Compound; Case; Theory; Remark; Stable charge across the gap of amorphous Si3N4 [e]
N dangling bond (backed by two Si) with added H near the interface of SiO2 on Si3N4; z = 6.6 Å into amorphous Si3N4, with z = 0 at interface 2; TASK; "one site in one model; shallow levels aren't counted; a lower structure may be missing"; 0.00